Simulation summary

Within DFT (PBEsol), MgNi2Ga (P4/mmm) (in the MgPt2Ga lattice) is found to have a wavenumber of the lowest-lying optical phonon at the Brillouin zone centre (negative if imaginary) of 59.73 cm-1. Within HSE06 hybrid DFT, OsCu5 (Cmmm) is found to have a wavenumber of the lowest-lying optical phonon at the Brillouin zone centre (negative if imaginary) of 116.7 cm-1. Rh3NiGa2 (P-3m1) (+0.75% shear strain between [0001] and [11-20]) was studied in DFT (PBEsol), where its wavenumber of the lowest-lying optical phonon at the Brillouin zone centre (negative if imaginary) equals 102.0 cm-1. MnFe7 (Fm-3m) (in the MnNi7 lattice) was studied in DFT (PBEsol) (remark: doubtful), where its wavenumber of the lowest-lying optical phonon at the Brillouin zone centre (negative if imaginary) equals 126.9 cm-1.